Pd vacancy on the Si-terminated (011) surface of MnP-type PdSi, bulk-terminated, minimum-surface-energy termination / r²SCAN (remark: this method missed its lab check on pure metals' adatoms; its lowest form is Si vacancy plus Si on Pd's site; a lower path may exist; this ideal face wouldn't be stable in equilibrium) / migration energy barrier in the [100] direction 1.18 eV / Q∥ (E_f + Em) for diffusion parallel to [100], stoichiometric crystal at 300 °C 1.42 eV / energy difference ΔE (saddle point minus unreconstructed defect) for the [100] migration path 0.96 eV / hopping barrier across [100] 0.99 eV / activation energy for diffusion perpendicular to [100] (formation + migration), stoichiometric crystal at 300 °C 1.23 eV / height of the saddle point above the unreconstructed defect for motion across [100] 0.77 eV
amorphous In-Ga oxide (In:Ga = 1:2), In atom (bonded to 6 O at 2.10 to 2.36 Å), defect-free, quenched sample 6 / HSE06 on r2SCAN geometries (remark: such values missed their lab check, which had only other elements; a learned potential made the glass) / QCC C_Q for In-115 286 MHz
amorphous In-Ga-Zn-O (In:Ga:Zn = 10:1:1), O atom (bonded to 3 In; 3.35 Å from the defect) at interstitial H (charge -1; as H on metal; nearest metals In at 1.9 Å, In at 2.0 Å, Zn at 2.5 Å, In at 3.0 Å and In at 3.6 Å) / LAK on r2SCAN geometries (remark: such values missed their lab check; a learned potential made the glass; usually not the lowest form at this charge) / C_Q(¹⁷O) 4.59 MHz
alpha-Al2O3 [R-3c], C on O's site next to Ga on Al's site, charge +1, spin 1/2, about C1 symmetry, nucleus: Al with 5 O at 1.87 to 2.01 Å and 1 C at 1.94 Å, 1.94 Å from the atom with the most spin / PBEsol on HSE06 geometries (remark: this charge is never the stable one) / ²⁷Al quadrupolar coupling constant -12.2 MHz / atomic spin population (Voronoi partitioning) 0.002 electrons
a-In-Zn-O (cation ratio In:Zn = 2:1), O atom (bonded to 3 In and 1 Zn; 3.76 Å from the defect) at interstitial H (charge +1; as a hydroxyl; nearest metals Zn at 2.5 Å, In at 2.6 Å, In at 2.6 Å, Zn at 2.7 Å and In at 2.8 Å) / r²SCAN (remark: such values missed their lab check; a learned potential made the glass) / C_Q(¹⁷O) -1.77 MHz / electric field gradient asymmetry parameter 0.43
Si-O hydrolysis step in acidic wet etching of SiO₂ (modeled by the Si(OH)F₂-OSiH₃ cluster) with aqueous H₃O⁺, no further explicit waters, etchant at 1 mol/L, associative path / B3LYP-D4/C-PCM (remark: this method missed its lab check; with so few waters the barrier may be far off) / Gibbs free energy at 25 °C of the upper point relative to the lower point (points taken from the ωB97M-V barrier) 99.3 kJ mol⁻¹
amorphous In-Ga-Zn oxide (In:Ga:Zn = 2:1:2), O atom (bonded to 3 In and 1 Zn; 3.00 Å from the defect) at interstitial H (charge -1; as H on metal; nearest metals Ga at 1.6 Å, Ga at 1.9 Å, Zn at 3.1 Å, In at 3.1 Å and Ga at 3.4 Å) / r²SCAN (remark: not checked against measurements; a learned potential made the glass; usually not the lowest form at this charge; includes a lasting rearrangement of the glass; without the cell's charged background, about 0.2 eV higher per unit of positive charge; with the core hole its sign may differ) / O 1s binding energy shift in the initial-state approximation, relative to the O mean in the pristine film -0.12 eV / initial-state O 1s core-level shift (CLS) from the same atom's binding energy in the pristine structure 0.02 eV
wurtzite ZnO [P6₃mc], (Si_Zn + Cu_Zn) complex, defect charge +2, electron spin 1/2, point symmetry ~C1 / r2SCAN on HSE06 geometries / total spin-up minus spin-down population of the Cu atoms 0.65 electrons / total spin-up minus spin-down population of the O atoms 0.32 electrons / total spin-up minus spin-down population of the Si atoms 0.00 electrons / total spin-up minus spin-down population of the Zn atoms 0.03 electrons
near-interface N dangling bond back-bonded to two Si and one Ga for Si₃N₄ on polar Al₀.₂₅Ga₀.₇₅N faces, 1.3 Å deep in a-Si₃N₄ beyond interface no. 1 (metal-polar Al₀.₂₅Ga₀.₇₅N(0001)) / HSE06 (remark: one site in one model; the carrier is trapped on other atoms nearby; this method missed its lab check) / E(0/-1) − EV, with EV of Al₀.₂₅Ga₀.₇₅N 1.27 eV
monoclinic HfO₂ [P2₁/c], (Nᵢ + Ti_Hf) complex, spin-polarized, total moment 0 μB at charge state -1 and 1 μB at charge state -2, not the lowest-energy structure but a metastable one at charge state -2 / HISS (remark: one charge is never the lowest (negative U)) / ΔQ (-1/-2) 4.70 amu^½ Å / max. atomic displacement, -1/-2 0.62 Å
β-Ga2O3 [C2/m], Fe on Ga's site next to Li on Ga's site, charge 0, spin 5/2, on the Ga site with 4 O at a mean 1.84 Å and the Ga site with 6 O at a mean 2.00 Å, about C1 symmetry, nucleus: Ga with 6 O at 1.92 to 2.09 Å, 5.61 Å from the atom with the most spin / DD-PBE0 on HSE06 geometries (remark: the isotropic part lacks core polarization) / gallium-69 contact hyperfine constant -12.3 MHz / Ga-69 dipolar hyperfine constant A_dip (A∥ = A_iso + 2A_dip) -0.18 MHz
Bi at the coincidence interface of Cu(111) with N-terminated wurtzite AlN(000-1), one solute atom per 0.72 nm², matched at 13:9 surface cells, rotated by 13.9°, AlN strained by -2.2% and -2.2% / GGA-PBEsol (remark: the same calculation in r2SCAN missed its lab check; an idealized interface, with no sites tried inside the AlN; the cell's two interfaces act on each other across the thin layer; may depend strongly on the coverage; the fracture surfaces are metastable; the conductor would break within itself first; includes a transfer of charge that parted faces wouldn't have) / Rice-Wang embrittlement energy per solute atom, signed negative for embrittlers and positive for cohesion enhancers, solute ending up on the AlN fracture surface -3.92 eV
substitutional W at the Mo site in a freestanding 2H-MoS₂ monolayer under a compressive biaxial strain of 2% / dielectric-dependent range-separated hybrid r2SCAN / most stable charge state for EF at midgap 0.00 e / only stable charge state q 0.00 e
4H-SiC [P6₃mc], (Be_Si + Al_Si) complex, 4H polytype, charge 0, spin 1/2, on the hexagonal site of Si and the quasi-cubic site of Si, about Cs symmetry, nucleus: Al with 4 C at 1.95 to 2.08 Å, part of the defect, 4.46 Å from the atom with the most spin / PBEsol on HSE06 geometries (remark: the ground state is unsure; a mean over unlike nuclei or directions; may be spin-contaminated) / ²⁷Al quadrupolar coupling constant 9.26 MHz / atomic spin population (Voronoi partitioning) 0.002 electrons
Rh [Fm-3m], randomly placed Ge atoms on Rh sites, 5.8 per 100 lattice sites, atoms at rest, averaged over directions / PBEsol + Kubo-Greenwood / residual resistivity ρ0 21.2 micro-ohm cm / residual resistivity per unit defect concentration 3.7 μΩ cm per % of sites
(0001) face of beta-Si₃N₄ carrying 6.0 NH₂ sites and 6.0 NH sites per nm², band of the twist of NH2 bonded to Hf and Si (mixed with the rock of NH2 bonded to Hf and Si; the lower in wavenumber of 2 such; 2 modes per cell) at the reacting site after the step N-HfCl3* + N2H4 → N-HfCl2(NHNH2)* + HCl (earlier: HfCl4 binds at N-H and loses Cl as HCl), in-plane cell area of 1.5 nm² / r2SCAN+rVV10 (remark: such values missed their lab check in r2SCAN+rVV10; the product may have lower forms) / harmonic vibrational frequency of the band's lowest mode 881 cm-1 / highest harmonic frequency in the band 914 cm-1
reaction MoCl4(g) + 6 Si2Cl6(g) → MoSi2(s) + 10 SiCl4(g) / CCSD(T) with measured sublimation enthalpies and rev-vdW-DF2's formation energy of the solid / ΔHr at 298 K -6.38 eV
amorphous In-Ga-Zn-O (In:Ga:Zn = 1:1:4), O atom (bonded to 1 Ga and 2 Zn; 2.96 Å from the defect) at an O vacancy with one H 3.4 Å away (charge -1; as H on metal; the missing O was bonded to 1 Ga and 2 Zn; the metals nearest to the vacant site are Zn at 1.6 Å, Zn at 1.7 Å, Zn at 2.1 Å, Zn at 2.2 Å and Zn at 3.3 Å) / r²SCAN (remark: such values missed their lab check; a learned potential made the glass; it may ionize in a larger cell; metals trap two of the electrons, and in HSE06 such forms are almost never as stable as charge +1; includes a lasting rearrangement of the glass) / C_Q(¹⁷O) 4.53 MHz / electric field gradient asymmetry parameter 0.23
borosilicate glass (Si₃₀B₈O₇₂ model, Si:B = 15:4), reaction Si-O + HCl → Si-Cl + H-O of one molecule with one Si-O bond, at a typical Si–O–Si linkage of 144°, breaking bond 1.61 Å, target Si bonded to 4 O, leaving O to 2 Si / r2SCAN+rVV10 (remark: this method missed its lab check on reaction energies; the glass is a bond-switching model) / ΔrE relative to the infinitely separated molecule and glass, negative if exoergic 0.79 eV
amorphous In-Ga-Zn-O (In:Ga:Zn = 3:2:1), In atom (bonded to 5 O and 1 H; to 6 O without the defect; 2.26 Å from the defect) at an O vacancy holding one H (charge +1; as H on metal; the missing O was bonded to 2 In, 1 Ga and 1 Zn; nearest metals Ga at 1.9 Å, Zn at 2.1 Å, In at 2.3 Å, In at 2.7 Å and In at 3.2 Å) / HSE06 on r2SCAN geometries (remark: such values missed their lab check, which had only other elements; a learned potential made the glass) / QCC C_Q for In-115 309 MHz
Ru(0001) with 1 ML of H in fcc sites, C atom (in a molecule with no bond to the surface; bonded to 3 C and Ru; one of 2 alike) of intact adsorbed Ru(EtCp)2, adsorbed at a surface density of 0.99 × 10¹⁴ per cm² / RPBE ΔSCF on r2SCAN+rVV10 geometries (remark: its lab check passed, but had no case like this; the hole is probably overscreened in this small cell) / BE(C 1s) relative to the Fermi edge with single-line experimental calibration 284.31 eV
a free-standing (001) film of 4 cation layers cut from polar orthorhombic (Pca21) Hf0.5Zr0.5O2, polar axis c, Hf and Zr in alternate planes, with 2 H2O taken up on each face per 26 Å² cell / r2SCAN+rVV10 (remark: not checked against measurements; it may have no barrier to the lower form; only metastable) / cation layer 1–2 spacing change vs. bulk (layer 1 at the positive polar face) 2.3 % / cation layer 2–3 spacing change vs. bulk (layer 1 at the positive polar face) 0.3 % / cation layer 3–4 spacing change vs. bulk (layer 1 at the positive polar face) 6.4 %
first intermediate in the aqueous cleavage of the Si-O bond of SiF3-OSn(OH)3 (a cluster model of a silicate of Sn) by HF with H3O⁺, 3 further explicit waters, etchant at 1 mol/L, its parts already together, associative path; at this point: adduct / ωB97M-V/SMD//B3LYP-D4 / Si(central)–O(leaving) Wiberg index 0.75 / IAO atomic charge at the Si centre 2.03 e / net atomic charge of the leaving O from IAO population analysis -1.03 e
(101) surface of α-cristobalite SiO₂ with a single-silanol density of 4.9 nm⁻², C atom (bonded to 3 H and Al; one of 4 alike) of intact adsorbed [AlMe2Cl]2, adsorbed at a surface density of 0.61 × 10¹⁴ per cm² / HSE06 ΔSCF on r2SCAN+rVV10 geometries (remark: not checked against measurements; partly dissociated, with a bond stretched by over 18%) / core-level C 1s binding-energy shift (relative to C bonded to 3 H and Al in gaseous [AlMe2Cl]2) -0.71 eV
Pb-doped GaSb (F-43m, 5.5×10²⁰ cm⁻³, 3.12% of Ga sites substituted), periodic dopant array, charge state q = 0, cell fixed to the undoped r2SCAN+rVV10 lattice, no SOC / TASK on r2SCAN geometries (remark: not checked against measurements; its carriers are neither clearly free nor bound) / energy shift of the top of the valence band on doping, with the cores of the host atoms lined up 0.000 eV / Bloch spectral weight of the VB edge 99 % / Pb character of the VBM 1.0 % / Ev(minority spin) − Ev(majority spin) 0.009 eV / CBM shift upon doping, with host-core alignment -0.071 eV / spectral weight PKm(k) of the conduction band edge state 98 %
Si3Ge (P-4m2) with P on 0.521% of the Si sites (1.9×10²⁰ cm⁻³), ordered alloy, periodic array of neutral dopants, site beside 4 Si, at the undoped r2SCAN lattice, site symmetry -42m, no spin-orbit coupling / r²SCAN (remark: the same calculation in HSE06 missed its lab check; another form is close in energy, and other methods may prefer it) / Drude effective mass in the c direction of the dopant-free host with the same number of electrons in rigid bands 0.311 m_0 / conductivity effective mass perpendicular to c (pristine host, rigid-band model, same electron density) 0.581 m_0
MgO [Fm-3m], Tc on Mg's site, charge +1, spin 1, about D4h symmetry, nucleus: Mg with 6 O at 2.07 to 2.14 Å, 3.02 Å from the atom with the most spin, mean of 8 alike / HSE06 / ²⁵Mg quadrupolar coupling constant CQ -1.40 MHz / asymmetry parameter η 0.83 / atomic spin population (Voronoi partitioning) 0.002 electrons
reaction Hf(N(CH3)2)2CpN* + H* → Hf(N(CH3)2)CpN* + HN(CH3)2* on Hf/N-terminated HfN(100) / rev-vdW-DF2 (remark: a much lower path may exist) / Hf-N bond length in the transition state (breaking bond) 3.56 Å / nitrogen-hydrogen distance in the activated complex (bond being formed) 1.41 Å / ν‡ (magnitude of the imaginary frequency, fixed slab) 662 cm-1 / q_Bader(ads) at the TS -0.99 e / zero-point energy correction to the forward activation energy 0.00 eV
O_i in a-In-Ga-O (In:Ga = 2:1), site where the defect resides as a peroxide in charge state 0, first O coordinated by In (2.18, 2.23, 2.26 Å), second O by In (2.17, 2.43, 2.56 Å) / DD-PBE0 (remark: a learned potential made the glass; not checked against measurements, and a related check on crystals missed; one site in one model) / (0/2−) thermodynamic transition level below the conduction band edge 1.34 eV / (0/2−) thermodynamic transition level above the valence band edge 2.00 eV
polar Pca2₁ phase of HfO₂ with 6.25 cat.% Y and 6.25 cat.% Nb, uniform switching through the tetragonal structure, (001) film, ε_biax = 0%, one quasirandom Hf₂₈Y₂Nb₂O₆₄ cell / GGA-PBEsol (remark: the same calculation in r2SCAN+rVV10 missed its lab check; real films switch at far lower fields) / intrinsic coercive field from max. dE/dP along the path, forward switching 14.5 MV/cm / intrinsic switching field from the maximum slope of the energy path, backward 15.5 MV/cm
MoP [P-6m2], Ir diffusing by the vacancy mechanism, substitutional on the P site, paired with V_P / r²SCAN / Q_Bader(Ir), lowest-energy state -0.67 e / μ(Ir) in the lowest-energy state 0 μB / defect relaxation volume in the ground state -2.6 Å^3 / closest Ir-P contact in the lowest-energy structure 2.39 Å / closest Ir-Mo contact in the lowest-energy structure 2.55 Å
2H-AlN, point defect Mo_Al, charge +1, spin 1, about C3v symmetry, nucleus: Mo with 4 N at 1.96 to 2.06 Å, part of the defect and with the most spin / HSE06 (remark: transition-metal guests' couplings missed their lab check; the orbital term is left out, and may be large) / ⁹⁵Mo HFC tensor principal component closest to zero 55.9 MHz / ⁹⁵Mo HFC tensor principal component (intermediate in magnitude) 82.7 MHz / ⁹⁵Mo principal hyperfine coupling constant of largest magnitude 82.7 MHz / core contribution to the Fermi contact term of ⁹⁵Mo 16.3 MHz